First-principles data

| formula | theory | remark | calculated insulator gap [eV] |
|---|---|---|---|
| Hf<sub>0.6</sub>Al<sub>0.4</sub>O<sub>1.8</sub>/Ge | dielectric-dependent PBE0 | a learned potential made the glass; this method failed its lab check | 6.582 |
| amorphous Sr0.9Si0.1O1.1 on GaN | dielectric-dependent PBE0 | a learned potential made the glass | 4.718 |